{"formula": "CoSi2", "sg": "Fm-3m", "case": "interstitial W next to a vacancy of Co, in a hole beside the vacant site", "xc": "PBEsol + defect scattering theory", "remark": "not checked against measurements", "specific residual resistivity (dilute limit) [μΩ cm per at.%]": 23.3}